First-principles data

O9 P3 Rh1 (space group P-1)
functional: r2SCAN meta-GGA
P–O nearest-neighbor distance: 1.49 Å
Rh–O nearest-neighbor distance: 2.02 Å

C11H8O4 (space group P-1)
functional: r2SCAN+rVV10
elastic tensor component C24: 6.2 GPa
elastic tensor component C25: 3.8 GPa
elastic tensor component C26: 4.7 GPa
elastic tensor component C34: -2.1 GPa
elastic tensor component C35: -1.9 GPa
elastic tensor component C36: 5.3 GPa

F5 Ni1 Sr1 (space group P2_12_12_1)
functional: r2SCAN+U
T_Curie: 21 K
mean-field transition temperature TMF: 41 K
θCW: 41 K
energy span of the magnon dispersion: 40 meV
spin-wave exchange stiffness D: 42 meV Å²
micromagnetic exchange stiffness: 0.19 pJ/m

Br12 Cs4 K1 Mn3 (space group Im-3m)
functional: r2SCAN+U+rVV10
average Bader volume per Cs atom: 39.0 Å³
average Bader volume per K atom: 18.2 Å³
average Bader volume per Mn atom: 11.8 Å³
average Bader volume per Br atom: 37.6 Å³

Ce1 Mn1 Si2 Tc1 (space group I-4m2)
functional: r2SCAN meta-GGA
ΔHf: -0.67 eV atom⁻¹

Ca1 Pd2 Sb2 (space group P4/nmm)
functional: r2SCAN meta-GGA
visible transmittance T_vis at a film thickness of 10 nm: 56 %
spectral width of the hyperbolic regime: 0.00 eV
absorptive part ε2 of the interband dielectric function averaged from 800 to 2500 nm: 38

NiZrTe2 (space group Cmce)
functional: r2SCAN+rVV10
average Bader volume per Ni atom: 13.6 Å³
average Bader volume per Zr atom: 14.5 Å³
average Bader volume per Te atom: 35.4 Å³

C28H26N4O4 (space group P-1)
functional: HSE06 hybrid DFT
calculated electronic band gap: 3.31 eV

Br8 Ga2 Ru1 (space group C2/m)
functional: HSE06 hybrid DFT
calculated electronic band gap: 2.76 eV

Al4 Ba3 (space group Immm)
functional: r2SCAN meta-GGA
Drude plasma energy ħΩ_p: 1.87 eV
root mean square (RMS) electron velocity on the Fermi surface: 2.55 ×10⁵ m/s
ρ0λ product: 38.6 ×10⁻¹⁶ Ω m²
lowest plasma frequency ωp: 1.02 eV
largest principal value of ωp: 2.57 eV
electrical resistivity times electron mean free path (ρ·λ) for transport along the best axis: 21.4 ×10⁻¹⁶ Ω m²

Ca2PdGa (space group P21/m)
functional: r2SCAN meta-GGA
m(Pd): 0.06 μ_B
m(Ga): 0.05 μ_B

Nb1 Ni1 Rh1 V1 (space group Pmmm)
functional: r2SCAN meta-GGA
4d-projected local density of states at the Fermi level per eV per niobium atom: 0.71
3d-projected local density of states at the Fermi level per eV per vanadium atom: 1.07
3d-projected local density of states at the Fermi level per eV per nickel atom: 0.49
4d-projected local density of states at the Fermi level per eV per rhodium atom: 0.40